We ran OFR2 on CrCo3 (space group P63/mmc) and found that its ΔH_f is 0.0 eV atom⁻¹.
We ran DFT (r2SCAN) on ScPa3N4 (space group P4/nmm) and found that its modulus of elasticity in shear is 105 GPa and its Young's modulus E is 272 GPa.
We ran DFT (r2SCAN) on Ge2MoN4 (space group P-6m2) and found that its net magnetization is 0.0 μB per atom.
We ran DFT (r2SCAN) on Rh2TiSn (space group Pmma) and found that its net magnetization is 0.0 μB per atom.
We ran r²SCAN+rVV10 on Na2Ir(OH)6 (space group P-1) and found that its E_exfol is 35.3 meV Å⁻².
We ran r²SCAN+rVV10 on the Co4GaGeAs2 (101) surface (space group Pm) and found that its specific surface energy is 1.8 J/m^2.
When Ag2Hg2SiSe2S3 (space group C2) is calculated with DFT (r2SCAN), the bulk modulus B_0 is 45 GPa.
We ran r²SCAN+rVV10 on NaNbTe2 (space group P63/mmc) and found that its bulk modulus B_0 is 52 GPa.